DFT results

Calculations on the (010) surface of LaCoAl (P21/c) (8.8 Å film) with GGA-PBEsol yield a work function Φ of 3.32 eV.
Calculations on TaWMoP3 (#187) with HSE yield an electronic density of states near the Fermi level (within about 0.4 eV) of 0.352 states/eV per atom.
With GGA-PBEsol, we obtain for the UCuC2(100) surface (#129) (thickness t = 3.5 Å) a surface energy of 2.32 J/m².
Calculations on CuPt3Co4O8 (#166) with r²SCAN yield a formation energy from the elements of -1.10 eV per atom.